{"formula": "SnSi5C6", "sg": "P-4m2", "case": "neutral Sn vacancy, 48-atom cell", "xc": "HSE06 hybrid DFT", "remark": "doubtful", "net μ_spin per cell [μ_B]": 2, "largest local magnetic moment (spin contribution) [μ_B]": 0.218}
{"formula": "perovskite zinc metagermanate", "sg": "Pnma, #62", "case": "silver atom occupying a germanium lattice site (Ag_Ge), substituted fraction x = 1/8", "xc": "PET-OMat-S (machine-learned potential)", "substitution energy E_sub [eV]": 5.94}
{"formula": "Sr2Mg2ZnAu3Ga4", "sg": "Cm", "xc": "r2SCAN meta-GGA", "density ρ [g/cm³]": 7.566, "average nearest-neighbour interatomic distance [Å]": 2.751, "lattice constant a [Å]": 16.77, "lattice parameter b [Å]": 4.435, "unit cell dimension c [Å]": 7.692, "∠(a, c) of the conventional cell [°]": 117.2}
{"formula": "CaCuBi", "sg": "Pnma", "xc": "SevenNet-0 (machine-learned potential)", "formation energy [eV/atom]": -0.49}